{"compound": "thermal ALD of NiSi2 on Si-terminated NiSi2(111) from Ni(tmeda)Cl2, then Si2Cl6, then H2", "system": "doses: 10 Pa for 2 s then 100 Pa for 10 s then 100 Pa for 10 s, with 5 s purges, tmeda: tetramethylethylenediamine", "method": "a mean-field microkinetic model on optB88-vdW//rev-vdW-DF2 (worse than guessing on published processes)", "remark": "this model missed its lab check; growth from the precursor alone may be false; the model has no sink for the precursor's carbon, so any that stays limits growth; some by-products' volatility is assumed; saturation is unsure, as dense layers rebuild the surface; self-limited growth, off the film's composition; not yet steady", "net Ni growth per cycle (300 °C) [atoms/nm²]": 0.44, "net Si growth per cycle (300 °C) [atoms/nm²]": 0.10}